Calculated properties

- LuAu2 (space group P6/mmm), +1.2% uniaxial deformation along [0001]: OFR2 cell volume per atom 20 Å^3/atom
- Cd2SeS (space group Pmc21): DFT-PBEsol cell volume per atom 26 Å^3/atom
- CrV2MoO6 (space group R3), -0.8% biaxial strain in the (0001) plane: DFT-HSE06 (remark: doubtful) magnetic moment 0.0 μB per atom
- 3R-LaCuO2, (10-10) in-plane biaxial strain of -1.6%: DFT-r2SCAN calculated minimum direct band gap 2.596 eV
- CdSn2ZnO4 (space group Imm2): HSE06+D3 calculated band gap 1.5 eV
- ZrTe5 (space group Cmcm), +1.5% shear deformation between [001] and [010]: r²SCAN+D3(BJ) E_strain 0.049 meV per atom, τ 0.032 GPa
- Hg4STe3 (space group P3m1): GAM heat of formation 0.0 eV/atom
- SrCaO2 (space group P-3m1), P-3m1 order with 25% unlike pairs: M06-2X calculated band gap 7.2 eV